| crystal | space group | theory | result |
|---|---|---|---|
| Ga1 Ir1 Ru1 Zr1 | F-43m, No. 216 | r2SCAN | average second-order on-site IFC of Zr atoms 250 N/m; average second-order on-site IFC of Ru atoms 193 N/m; average second-order on-site IFC of Ir atoms 202 N/m; average second-order on-site IFC of Ga atoms 120 N/m |
| Ge2 Ir2 Pr1 | P4/nmm, No. 129 | r2SCAN | vibrational contribution to the free energy at 50 K 26 meV per atom; vibrational contribution to the free energy at 100 K 22 meV per atom; vibrational contribution to the free energy at 200 K 0.0 meV per atom; vibrational contribution to the free energy at 298 K -34 meV per atom; vibrational contribution to the free energy at 600 K -179 meV per atom; vibrational contribution to the free energy at 1000 K -432 meV per atom |